First-principles data

r2SCAN predicts that the (10-10) hexagonal NaNd3GeS7 surface (P63, hexagonal) (terminated by a half layer of Na over S) (remark: 4f levels left out) has an isotropic part of the surface stress tensor (positive for tension) of 0.7 N/m. r2SCAN gives the (110) monoclinic Ca3Al2P4 surface (C2/c, monoclinic) (terminated by Ca over P) an isotropic part of the surface stress tensor (positive for tension) of 0.4 N/m. r2SCAN gives the (110) orthorhombic Bi2InS4 surface (Pbam, orthorhombic) (terminated by Bi over S) an isotropic part of the surface stress tensor (positive for tension) of 0.2 N/m. r2SCAN predicts that the (101) tetragonal BaMg2P2 surface (I4/mmm, tetragonal) (terminated by P over Mg) has an isotropic part of the surface stress tensor (positive for tension) of 0.3 N/m. r2SCAN gives the (0001) trigonal Mg2NbRh3 surface (P-3m1, trigonal) (terminated by a half layer of Rh over Mg) an isotropic part of the surface stress tensor (positive for tension) of 1.7 N/m. r2SCAN gives the (100) cubic PdIn surface (Pm-3m, cubic) (terminated by a half layer of In over Pd) an isotropic part of the surface stress tensor (positive for tension) of 1.5 N/m. r2SCAN gives the (011) surface of YbCuW2O8 (P2/c) (ending in O (out of CuO) over half a plane of O, Cu (out of CuO) and W) an isotropic part of the surface stress tensor (positive for tension) of 0.5 N/m. r²SCAN+rVV10 gives the (010) monoclinic Mg3Se2S surface (Cc, monoclinic) (terminated by Mg2SeS over Mg2Se2) an isotropic part of the surface stress tensor (positive for tension) of 0.0 N/m. r2SCAN predicts that the (20-1) monoclinic NiPt surface (C2/m, monoclinic) (terminated by Ni over Pt) has an isotropic part of the surface stress tensor (positive for tension) of 0.1 N/m. r²SCAN+rVV10 gives the (112) tetragonal Ba2AgAu4Sb3 surface (P-4m2, tetragonal) (terminated by AuSb over Ba2AgAu2Sb) an isotropic part of the surface stress tensor (positive for tension) of 0.6 N/m. r²SCAN+rVV10 predicts that the (001) surface of Sr4CaTe5 (I4/mmm) (ending in SrTe over SrTe and CaTe) has an isotropic part of the surface stress tensor (positive for tension) of 0.6 N/m. r2SCAN predicts that the (101) tetragonal La3CrN5 surface (I4/mcm, tetragonal) (terminated by a half layer of N over N and La) has an isotropic part of the surface stress tensor (positive for tension) of 0.6 N/m.